MS1 predicts that In2Al2PSbAs2 (Pm, #6) has an energy of formation of -0.3 eV/atom.

DFT-PBEsol predicts that TaCuPtPd (I-4m2, #119) has an energy of formation of -0.4 eV/atom.

DFT-PBEsol gives Sr2Al3Ge (Pmm2) an energy of formation of -0.4 eV/atom.

DFT (LDA) gives Ag4SiGeS6 (Cm) (remark: doubtful: it includes the strain energy of another functional's geometry) an energy of formation of -0.3 eV/atom.